First-principles data

formula	theory	first-neighbor distance to Cu at the foot of the step [Å]	Bader charge at the foot of the step [e]	magnitude of the Hirshfeld-partitioned spin moment at the step foot [Bohr magnetons]
single antimony adatom at a close-packed step of Cu(100)	r2SCAN+rVV10	2.59	-0.03	0.00